Relaxed structures from a DFT study of these cases:
- C on O's site with added H near the interface of amorphous HfO2 on amorphous InGaZnO4
- C on O's site near the interface of amorphous HfO2 on amorphous InGaZnO4

They can include metastable forms and reference structures, such as a clean host or a free molecule. Learned potentials proposed many of the starting structures, and made any amorphous part.

A periodic cell (CGa20HHf40In20O159Zn20, charge +3), relaxed in r2SCAN:
261
Lattice="11 0 0 0 11 0 0 0 26.3517" pbc="T T T"
O 7.898 1.09 0.076
O 6.083 8.453 0.089
In 1.76 9.357 0.232
O 5.232 0.121 0.469
O 4.417 5.735 0.451
Ga 0.876 4.399 0.714
O 3.476 8.313 0.664
In 9.566 2.22 0.897
O 10.389 5.633 0.879
Zn 5.282 2.049 0.987
O 0.274 7.994 1.121
O 7.647 9.812 1.546
O 7.236 5.504 1.618
Zn 7.044 7.568 1.552
In 4.897 9.608 1.826
In 1.916 1.093 1.906
In 9.739 9.633 1.853
O 0.798 10.33 1.856
O 0.773 2.889 1.97
O 1.873 5.419 1.979
Zn 7.307 0.632 2.09
O 3.701 2.203 2.173
In 3.651 6.67 2.177
Ga 9.022 5.552 2.251
O 8.849 7.51 2.266
O 6.622 2.454 2.41
Ga 0.693 6.823 2.491
O 9.303 0.887 2.616
O 9.245 3.7 2.649
Zn 6.18 4.282 2.673
O 5.405 7.773 2.729
Zn 2.985 3.841 2.816
O 3.267 10.498 2.812
O 2.041 7.862 3.157
O 4.577 4.946 3.424
O 5.891 10.883 3.426
O 10.504 5.969 3.642
Ga 1.707 9.664 3.564
Zn 4.294 1.006 3.686
Zn 8.169 2.482 3.831
In 0.149 3.885 3.782
O 10.378 9.33 3.917
O 1.308 0.652 4.076
O 7.738 5.957 4.366
In 10.261 0.417 4.543
O 2.064 3.998 4.53
In 9.16 7.652 4.467
In 5.851 7.12 4.635
Ga 6.872 10.341 4.848
O 3.761 6.861 4.987
O 7.3 8.605 4.996
O 10.268 2.609 5.148
O 8.225 0.622 5.177
O 6.929 3.154 5.199
O 3.845 1.752 5.408
O 2.17 9.476 5.441
In 3.725 4.806 5.465
Ga 7.359 4.824 5.754
In 2.11 0.67 6.062
Zn 5.54 2.119 6.083
O 5.747 5.604 6.241
Ga 3.08 8.043 6.162
O 6.086 0.052 6.406
O 10.002 7.572 6.4
O 0.066 10.79 6.437
Zn 0.474 8.852 6.603
Ga 10.714 3.019 6.884
O 4.772 8.533 6.858
Ga 7.874 0.911 7.021
O 0.217 4.744 7.192
O 8.489 4.916 7.201
Ga 9.931 6.069 7.384
O 1.843 7.443 7.377
O 3.368 4.458 7.467
Ga 4.935 10.204 7.55
O 1.078 1.931 7.634
Zn 5.693 6.985 7.611
O 9.258 2.125 7.703
O 3.234 10.869 7.746
O 6.584 2.107 7.821
O 8.622 10.491 7.917
Zn 1.823 5.584 7.952
In 10.516 0.387 8.376
O 7.323 7.281 8.574
In 7.827 3.557 8.678
O 0.76 9.592 8.799
Ga 4.283 4.529 9.089
Zn 2.115 2.249 9.19
O 4.607 6.469 9.184
O 10.432 6.502 9.169
In 7.853 9.132 9.218
Zn 5.472 1.603 9.33
Ga 2.49 10.091 9.265
O 5.674 10.613 9.256
O 6.162 4.471 9.536
O 3.957 2.723 9.597
Ga 0.119 8.155 9.78
O 2.487 5.394 9.924
O 3.704 8.874 9.955
O 9.258 3.767 10.102
O 2.452 0.502 10.42
O 10.462 0.87 10.399
In 6.411 6.424 10.359
Ga 3.272 7.074 10.409
Ga 9.721 5.483 10.548
O 9.555 8.78 10.489
Ga 5.189 9.581 10.749
O 1.463 2.943 10.919
O 1.539 7.804 10.875
O 6.66 8.514 10.996
O 6.431 1.971 11.094
In 8.502 0.156 11.245
O 8.236 6.14 11.398
In 10.46 2.764 11.511
Zn 0.917 0.276 11.641
Ga 1.81 4.713 11.574
In 3.45 2.039 11.777
O 10.877 4.902 11.84
O 4.636 6.794 11.928
C 5.668 1.66 12.036
O 3.467 4.059 12.171
In 8.742 8.092 12.344
O 4.738 9.844 12.569
Ga 1.273 7.922 12.749
O 0.881 9.775 12.812
O 1.889 6.087 12.897
H 5.288 10.558 12.937
O 10.564 1.361 13.025
O 8.643 10.026 13.026
O 6.224 1.15 13.102
Ga 4.372 5.301 13.061
Zn 7.682 5.269 13.166
O 2.339 1.124 13.298
O 10.524 7.363 13.257
Zn 5.587 8.056 13.35
O 6 4.474 13.458
O 7.358 7.268 13.667
Zn 2.681 10.262 13.837
Zn 10.282 10.421 13.805
O 0.971 3.73 13.934
O 9.228 4.604 14.045
Hf 0.119 5.54 14.055
O 2.596 8.312 14.069
Hf 0.902 1.938 14.575
O 4.13 5.525 14.919
Hf 6.482 1.217 15.119
O 5.049 8.235 15.208
Zn 8.221 7.086 15.383
O 4.762 2.35 15.503
O 0.039 10.954 15.516
O 8.017 0.143 15.637
O 7.335 2.96 15.61
Hf 5.639 4.243 15.567
O 1.469 6.146 15.616
Hf 3.266 7.246 15.56
O 10.104 2.421 15.679
O 2.672 10.696 15.726
O 9.893 6.085 15.913
O 5.307 10.831 15.962
Hf 8.98 4.146 16.1
O 7.109 5.585 16.05
O 2.067 2.272 16.262
Hf 9.493 0.813 16.688
O 7.783 8.427 16.683
Hf 3.826 1.062 16.836
Hf 5.924 9.068 16.828
Hf 1.241 9.903 16.936
O 2.531 8.219 17.198
O 10.786 8.304 17.165
Hf 0.404 6.381 17.324
O 10.849 4.248 17.386
O 5.284 4.359 17.527
O 5.141 7.398 17.757
Hf 1.682 3.378 17.872
O 8.294 4.551 17.987
O 10.599 10.665 18.036
O 5.594 1.411 18.079
Hf 6.69 5.948 18.214
O 2.499 10.837 18.201
O 9.234 2.024 18.296
Hf 9.105 8.796 18.285
O 3.328 2.388 18.531
O 2.009 5.352 18.451
O 8.11 10.562 18.498
O 5.218 9.834 18.645
O 0.794 2.189 19.118
O 8.041 7.245 19.088
Hf 3.617 8.546 19.114
Hf 5.182 3.199 19.233
O 10.521 6.135 19.225
Hf 9.816 3.855 19.252
Hf 9.697 0.612 19.747
O 1.64 7.958 19.698
Hf 6.281 0.308 19.804
O 5.847 5.239 19.829
Hf 2.525 0.909 19.981
O 9.944 8.829 20.099
O 6.841 2.467 20.164
Hf 1.371 5.958 20.36
O 4.547 1.291 20.506
O 8.6 4.84 20.495
O 4.29 7.545 20.629
O 3.042 9.973 20.589
O 0.526 0.171 20.692
O 0.406 4.234 20.735
O 9.605 2.381 20.82
O 8.129 0.19 20.932
O 4.137 3.834 20.863
Hf 9.237 6.733 20.909
Hf 0.72 9.159 21.174
O 5.985 9.975 21.488
O 2.251 2.123 21.587
Hf 7.598 3.541 21.724
Hf 4.7 5.698 21.655
O 0.159 7.06 21.74
O 7.875 7.863 21.831
Hf 0.351 2.488 21.931
O 2.546 5.967 21.972
O 6.56 5.199 22.333
Hf 4.199 9.265 22.326
Hf 4.168 2.395 22.422
Hf 7.905 9.805 22.422
O 2.112 8.704 22.615
O 10.09 9.576 22.609
O 9.009 5.715 22.836
O 3.99 0.25 22.882
O 6.214 2.455 22.882
O 5.104 7.432 23.088
O 8.768 2.969 23.284
O 4.186 4.343 23.264
O 0.534 0.96 23.459
Hf 1.566 6.965 23.483
O 0.474 3.574 23.555
Hf 7.283 6.751 23.555
O 8.534 0.168 24.021
O 7.301 8.793 24.125
O 3.321 2.172 24.369
Hf 9.702 4.514 24.391
Hf 10.412 10.496 24.412
O 3.994 9.297 24.518
O 6.141 0.352 24.562
Hf 7.353 2.034 24.595
O 0.12 6.092 24.633
O 2.98 6.372 24.721
Hf 4.149 0.276 24.909
O 5.923 5.9 24.886
O 0.627 8.692 24.89
Hf 1.229 2.111 25.024
Hf 4.028 4.379 25.236
O 8.529 6.353 25.246
Hf 4.616 7.456 25.326
O 8.283 3.624 25.649
O 5.62 3.112 25.744
Hf 7.286 10.075 25.801
O 10.767 3.377 25.91
Hf 10.174 7.34 25.895
O 9.322 9.312 25.928
O 10.835 0.843 25.957
O 2.278 3.74 26.036
O 2.402 0.428 26.114
Zn 6.917 4.885 26.188

A periodic cell (CGa20HHf40In20O159Zn20, charge +3), relaxed in r2SCAN:
261
Lattice="11 0 0 0 11 0 0 0 26.3517" pbc="T T T"
O 7.885 1.102 0.079
O 6.074 8.45 0.085
In 1.748 9.356 0.231
O 4.405 5.74 0.443
O 5.229 0.113 0.469
Ga 0.853 4.401 0.706
O 3.467 8.316 0.665
In 9.562 2.205 0.909
O 10.367 5.632 0.875
Zn 5.282 2.043 0.981
O 0.26 7.995 1.12
Zn 7.047 7.576 1.546
O 7.64 9.813 1.543
O 7.234 5.505 1.618
In 4.89 9.606 1.833
In 1.911 1.088 1.909
In 9.732 9.627 1.861
O 0.79 10.329 1.857
O 0.764 2.886 1.965
O 1.866 5.425 1.956
Zn 7.3 0.622 2.107
O 3.696 2.197 2.162
In 3.651 6.672 2.18
Ga 9.016 5.552 2.265
O 8.844 7.514 2.279
O 6.608 2.437 2.425
Ga 0.691 6.822 2.484
O 9.294 0.88 2.634
O 9.236 3.694 2.656
Zn 6.188 4.27 2.662
O 5.411 7.771 2.723
Zn 2.965 3.839 2.778
O 3.261 10.498 2.817
O 2.035 7.862 3.154
O 4.575 4.928 3.388
O 5.893 10.87 3.451
O 10.507 5.964 3.637
Ga 1.696 9.662 3.57
Zn 4.3 1.01 3.68
Zn 8.164 2.477 3.844
In 0.143 3.876 3.786
O 10.393 9.329 3.923
O 1.304 0.65 4.084
O 7.765 5.95 4.378
O 2.064 4.01 4.502
In 9.181 7.648 4.481
In 10.261 0.411 4.564
In 5.878 7.132 4.628
O 3.782 6.861 4.943
Ga 6.872 10.344 4.884
O 7.324 8.61 5
O 8.231 0.622 5.209
O 10.275 2.604 5.165
O 6.93 3.163 5.208
O 3.854 1.755 5.399
In 3.753 4.803 5.406
O 2.172 9.471 5.444
Ga 7.374 4.825 5.776
In 2.125 0.669 6.063
Zn 5.543 2.116 6.096
Ga 3.11 8.038 6.133
O 5.769 5.631 6.239
O 6.1 0.057 6.449
O 10.029 7.556 6.406
O 0.074 10.781 6.46
Zn 0.497 8.837 6.622
O 4.805 8.547 6.798
Ga 10.726 3.006 6.903
Ga 7.882 0.926 7.052
O 0.203 4.74 7.199
O 8.455 4.948 7.264
O 3.383 4.39 7.382
Ga 9.925 6.073 7.418
O 1.887 7.422 7.356
Zn 5.79 7.048 7.587
Ga 4.962 10.172 7.592
O 1.099 1.93 7.654
O 9.267 2.139 7.732
O 3.263 10.877 7.738
O 6.59 2.135 7.833
Zn 1.853 5.55 7.86
O 8.604 10.526 7.998
In 10.52 0.373 8.397
In 7.829 3.555 8.744
O 7.311 7.413 8.666
O 0.771 9.555 8.812
Ga 4.35 4.53 8.953
O 4.613 6.453 9.044
Zn 2.166 2.237 9.196
O 10.422 6.5 9.198
Ga 2.502 10.072 9.226
Zn 5.453 1.545 9.298
O 5.68 10.569 9.315
In 7.797 9.27 9.389
O 3.995 2.743 9.575
O 6.17 4.502 9.597
O 2.523 5.341 9.83
Ga 0.126 8.139 9.826
O 3.72 8.857 9.866
O 9.289 3.749 10.148
Ga 3.298 7.056 10.283
O 2.507 0.469 10.411
O 10.58 0.874 10.399
In 6.368 6.5 10.391
O 9.587 8.806 10.547
Ga 9.717 5.476 10.577
O 1.568 7.696 10.879
Ga 5.077 9.599 10.898
O 6.438 1.975 10.995
O 1.578 2.91 10.994
O 6.623 8.576 11.112
Ga 1.845 4.702 11.445
O 8.234 6.147 11.415
In 8.621 0.213 11.477
In 10.536 2.749 11.522
H 4.524 4.037 11.478
Zn 0.964 0.2 11.645
O 4.574 6.751 11.749
In 3.502 1.845 11.812
O 10.957 4.918 11.812
C 5.751 1.675 12.002
O 3.747 4.016 12.06
In 8.829 8.044 12.372
O 4.651 9.876 12.644
Ga 1.442 7.859 12.76
O 1.052 9.71 12.815
O 2.14 5.92 12.854
O 10.541 1.289 13.001
O 6.391 1.335 13.065
Ga 4.139 5.554 13.133
Zn 7.614 5.319 13.191
O 10.69 7.296 13.212
O 8.766 9.931 13.163
O 2.337 1.08 13.318
Zn 5.758 8.44 13.416
O 5.869 4.683 13.459
O 7.377 7.344 13.686
Zn 2.988 10.174 13.802
Zn 10.467 10.256 13.818
O 0.969 3.677 13.896
O 9.218 4.636 14.009
Hf 0.136 5.491 14.069
O 2.68 8.173 14.13
Hf 0.893 1.879 14.557
O 4.042 5.497 15.015
Hf 6.456 1.202 15.079
O 5.086 8.263 15.24
Zn 8.218 7.095 15.392
O 4.744 2.335 15.464
Hf 5.619 4.234 15.511
O 0.035 10.968 15.519
O 10.08 2.429 15.647
O 7.317 2.953 15.556
O 1.472 6.131 15.61
O 7.962 0.123 15.677
Hf 3.365 7.249 15.722
O 2.674 10.627 15.706
O 9.896 6.083 15.88
O 7.102 5.572 16.015
O 5.281 10.832 15.96
Hf 8.953 4.155 16.078
O 2.045 2.24 16.237
Hf 9.464 0.828 16.662
O 7.738 8.373 16.728
Hf 3.799 1.049 16.817
Hf 5.918 9.116 16.87
Hf 1.21 9.903 16.927
O 10.723 8.318 17.137
Hf 0.408 6.415 17.302
O 2.39 8.181 17.26
O 10.826 4.262 17.362
O 5.28 4.358 17.49
O 4.998 7.412 17.675
Hf 1.661 3.394 17.828
O 8.268 4.562 17.966
O 10.543 10.67 18.023
O 5.55 1.403 18.078
Hf 6.671 5.945 18.174
O 2.465 10.846 18.188
O 9.196 2.026 18.274
Hf 9.069 8.795 18.297
O 3.299 2.401 18.507
O 1.988 5.355 18.453
O 8.037 10.536 18.522
O 5.178 9.825 18.674
O 0.769 2.228 19.088
O 7.999 7.237 19.099
Hf 3.553 8.559 19.129
Hf 5.152 3.208 19.207
Hf 9.805 3.861 19.235
O 10.495 6.138 19.207
Hf 9.65 0.616 19.735
O 1.599 7.961 19.732
Hf 6.248 0.315 19.816
O 5.804 5.265 19.786
Hf 2.488 0.932 19.968
O 9.914 8.829 20.103
O 6.804 2.475 20.154
Hf 1.333 5.956 20.36
O 4.505 1.298 20.5
O 8.571 4.834 20.472
O 4.259 7.563 20.626
O 2.991 9.993 20.592
O 0.482 0.19 20.675
O 0.359 4.241 20.75
O 9.577 2.386 20.796
O 4.121 3.84 20.848
O 8.098 0.207 20.945
Hf 9.207 6.725 20.901
Hf 0.683 9.173 21.187
O 5.959 9.982 21.493
O 2.214 2.135 21.58
Hf 4.674 5.705 21.639
Hf 7.58 3.542 21.715
O 0.124 7.059 21.745
O 7.86 7.866 21.833
Hf 0.31 2.485 21.935
O 2.521 5.971 21.964
O 6.534 5.205 22.305
Hf 4.169 9.271 22.328
Hf 4.142 2.402 22.413
Hf 7.882 9.807 22.425
O 2.086 8.709 22.617
O 10.068 9.582 22.612
O 8.973 5.694 22.825
O 3.969 0.257 22.881
O 6.193 2.463 22.877
O 5.081 7.436 23.08
O 8.762 2.953 23.265
O 4.162 4.348 23.253
O 0.512 0.958 23.46
Hf 7.256 6.752 23.546
Hf 1.543 6.965 23.479
O 0.454 3.572 23.559
O 8.514 0.166 24.028
O 7.274 8.796 24.122
O 3.3 2.178 24.363
Hf 9.68 4.512 24.38
Hf 10.393 10.494 24.42
O 3.977 9.303 24.516
O 6.124 0.359 24.562
Hf 7.339 2.038 24.588
O 0.097 6.09 24.627
O 2.96 6.378 24.716
Hf 4.133 0.284 24.907
O 5.898 5.896 24.872
O 0.609 8.691 24.892
Hf 1.211 2.112 25.023
Hf 4.011 4.381 25.227
O 8.507 6.367 25.235
Hf 4.599 7.459 25.324
O 8.25 3.641 25.619
O 5.597 3.112 25.742
Hf 7.269 10.08 25.801
O 10.738 3.371 25.912
Hf 10.155 7.338 25.894
O 9.304 9.31 25.927
O 10.824 0.837 25.961
O 2.255 3.746 26.026
O 2.39 0.43 26.113
Zn 6.899 4.903 26.184

A periodic cell (CGa20HHf40In20O159Zn20, charge +3), relaxed in r2SCAN:
261
Lattice="11 0 0 0 11 0 0 0 26.3517" pbc="T T T"
O 7.896 1.082 0.071
O 6.081 8.435 0.084
In 1.753 9.34 0.239
O 5.226 0.104 0.467
O 4.405 5.723 0.451
Ga 0.858 4.383 0.715
O 3.473 8.301 0.667
In 9.565 2.194 0.91
O 10.366 5.609 0.865
Zn 5.277 2.034 0.99
O 0.266 7.974 1.123
O 7.633 9.805 1.541
O 7.223 5.48 1.624
Zn 7.032 7.545 1.551
In 4.894 9.596 1.833
In 1.907 1.078 1.911
In 9.727 9.618 1.856
O 0.79 10.313 1.857
O 0.755 2.871 1.969
O 1.859 5.407 1.973
Zn 7.301 0.618 2.102
O 3.691 2.192 2.17
Ga 9.012 5.536 2.25
In 3.646 6.655 2.185
O 8.839 7.498 2.256
O 6.619 2.437 2.407
Ga 0.69 6.813 2.498
O 9.3 0.859 2.615
O 9.234 3.682 2.653
Zn 6.182 4.263 2.714
O 5.399 7.76 2.73
Zn 2.976 3.827 2.82
O 3.26 10.488 2.811
O 2.035 7.853 3.157
O 4.562 4.934 3.425
O 5.882 10.871 3.437
O 10.491 5.955 3.634
Ga 1.7 9.655 3.569
Zn 4.286 0.997 3.688
Zn 8.158 2.472 3.848
In 0.138 3.872 3.785
O 10.368 9.317 3.917
O 1.298 0.643 4.076
O 7.728 5.959 4.371
In 10.249 0.406 4.547
O 2.052 4 4.527
In 9.15 7.642 4.468
In 5.841 7.135 4.648
Ga 6.856 10.346 4.874
O 3.75 6.861 4.982
O 7.298 8.611 4.993
O 8.208 0.641 5.178
O 10.257 2.602 5.155
O 6.89 3.178 5.172
O 3.831 1.754 5.399
O 2.165 9.473 5.442
In 3.714 4.809 5.467
Ga 7.348 4.83 5.765
In 2.106 0.664 6.065
Zn 5.52 2.127 6.087
O 5.739 5.617 6.244
Ga 3.081 8.044 6.168
O 6.075 0.058 6.431
O 10.001 7.56 6.394
O 0.057 10.777 6.431
Zn 0.469 8.84 6.6
O 4.78 8.544 6.828
Ga 10.704 3.022 6.892
Ga 7.858 0.934 7.028
O 0.207 4.747 7.201
O 8.469 4.926 7.217
Ga 9.918 6.072 7.399
O 1.837 7.447 7.38
O 3.353 4.443 7.462
O 1.068 1.927 7.634
Zn 5.713 7.008 7.609
Ga 4.937 10.188 7.59
O 9.244 2.141 7.713
O 3.239 10.883 7.75
O 6.572 2.142 7.809
O 8.595 10.507 7.918
Zn 1.818 5.586 7.96
In 10.495 0.382 8.358
O 7.309 7.339 8.602
In 7.807 3.574 8.713
O 0.762 9.62 8.818
Ga 4.295 4.55 9.075
O 4.589 6.481 9.129
Zn 2.126 2.281 9.172
O 10.433 6.511 9.177
Zn 5.454 1.572 9.299
In 7.789 9.202 9.266
Ga 2.503 10.102 9.269
O 5.662 10.596 9.299
O 3.969 2.736 9.581
O 6.163 4.52 9.558
Ga 0.111 8.172 9.782
O 2.492 5.398 9.921
O 3.723 8.885 9.913
O 9.262 3.793 10.114
O 2.474 0.519 10.437
O 10.431 0.898 10.37
In 6.377 6.49 10.378
Ga 3.278 7.094 10.378
O 9.552 8.812 10.484
Ga 9.724 5.507 10.568
O 1.491 2.954 10.916
O 1.539 7.814 10.868
Ga 5.112 9.632 10.897
O 6.479 1.982 10.988
O 6.645 8.572 11.043
In 8.472 0.189 11.266
O 8.239 6.186 11.401
Zn 0.873 0.226 11.523
In 10.49 2.776 11.482
Ga 1.838 4.726 11.577
In 3.51 2.039 11.751
O 4.619 6.784 11.848
O 10.892 4.911 11.853
C 5.755 1.732 11.99
O 3.47 4.056 12.218
In 8.747 8.141 12.342
O 4.678 9.858 12.649
Ga 1.321 7.967 12.748
O 1.063 9.851 12.794
O 1.899 6.11 12.898
O 10.769 1.356 12.975
Ga 4.384 5.356 13.026
O 8.755 10.079 13.04
O 6.375 1.377 13.065
Zn 7.689 5.335 13.143
O 10.556 7.43 13.265
O 6.017 4.531 13.449
Zn 5.65 8.329 13.399
O 2.66 1.29 13.527
O 7.351 7.351 13.679
Zn 3.015 10.283 13.768
Zn 10.434 10.405 13.762
O 0.989 3.766 13.999
O 9.217 4.631 14.04
Hf 0.134 5.572 14.046
O 2.556 8.321 14.141
Hf 0.999 1.944 14.552
H 3.976 2.198 14.637
O 4.132 5.53 14.9
Hf 6.56 1.17 15.053
O 4.656 2.333 15.341
O 5.052 8.23 15.273
Zn 8.254 7.113 15.368
Hf 5.685 4.329 15.539
O 0.12 10.975 15.503
O 8.093 0.142 15.571
O 10.124 2.425 15.645
O 7.283 2.942 15.626
O 1.473 6.123 15.63
Hf 3.259 7.239 15.561
O 2.775 10.593 15.746
O 9.896 6.078 15.918
O 7.106 5.625 16.044
O 5.377 10.861 15.964
Hf 9.004 4.131 16.074
O 2.126 2.201 16.292
Hf 9.55 0.817 16.65
O 7.794 8.437 16.678
Hf 3.822 0.937 16.944
Hf 5.932 9.069 16.854
Hf 1.26 9.867 16.898
O 10.795 8.289 17.149
O 2.528 8.172 17.232
Hf 0.416 6.368 17.33
O 10.855 4.23 17.373
O 5.268 4.33 17.49
O 5.191 7.412 17.837
Hf 1.686 3.353 17.863
O 8.295 4.531 17.952
O 10.58 10.634 18.014
O 5.584 1.44 18.055
Hf 6.704 5.939 18.232
O 2.447 10.85 18.2
O 9.231 1.999 18.267
Hf 9.111 8.792 18.274
O 2.01 5.315 18.471
O 8.061 10.525 18.513
O 3.312 2.359 18.569
O 5.113 9.902 18.6
O 0.773 2.191 19.112
O 8.051 7.232 19.081
Hf 3.608 8.516 19.129
Hf 5.165 3.198 19.227
Hf 9.812 3.838 19.236
O 10.518 6.109 19.222
Hf 9.678 0.595 19.73
O 1.636 7.925 19.711
Hf 6.274 0.311 19.817
O 5.824 5.221 19.816
Hf 2.496 0.902 20.011
O 9.941 8.816 20.093
O 6.823 2.453 20.16
Hf 1.36 5.927 20.372
O 4.534 1.275 20.511
O 8.572 4.826 20.461
O 3.01 9.958 20.586
O 0.502 0.16 20.686
O 4.288 7.538 20.652
O 9.585 2.367 20.796
O 0.371 4.22 20.757
O 8.12 0.188 20.937
O 4.124 3.821 20.868
Hf 9.232 6.709 20.905
Hf 0.713 9.141 21.172
O 5.975 9.96 21.463
O 2.225 2.118 21.601
Hf 7.6 3.53 21.722
Hf 4.686 5.681 21.666
O 0.148 7.045 21.742
O 7.873 7.842 21.826
Hf 0.315 2.472 21.946
O 2.536 5.952 21.981
O 6.549 5.184 22.324
Hf 4.189 9.248 22.331
Hf 4.16 2.384 22.427
Hf 7.907 9.785 22.416
O 2.105 8.692 22.616
O 10.081 9.558 22.608
O 8.992 5.673 22.817
O 3.984 0.235 22.88
O 6.211 2.448 22.877
O 5.098 7.417 23.094
O 8.783 2.936 23.266
O 4.177 4.328 23.27
O 0.519 0.942 23.461
Hf 1.554 6.955 23.492
O 0.468 3.559 23.564
Hf 7.271 6.735 23.555
O 8.526 0.15 24.018
O 7.289 8.783 24.115
O 3.31 2.156 24.369
Hf 9.691 4.5 24.389
Hf 10.403 10.476 24.416
O 3.989 9.283 24.516
O 6.132 0.344 24.561
Hf 7.356 2.014 24.587
O 0.107 6.077 24.63
O 2.969 6.36 24.723
Hf 4.14 0.262 24.912
O 5.914 5.885 24.887
O 0.62 8.674 24.893
Hf 1.218 2.092 25.027
Hf 4.012 4.365 25.243
O 8.521 6.348 25.228
Hf 4.609 7.44 25.332
O 8.256 3.623 25.618
O 5.601 3.101 25.749
Hf 7.276 10.063 25.8
O 10.746 3.352 25.912
Hf 10.162 7.323 25.898
O 9.311 9.296 25.927
O 10.829 0.818 25.959
O 2.259 3.725 26.035
O 2.394 0.412 26.114
Zn 6.883 4.856 26.201
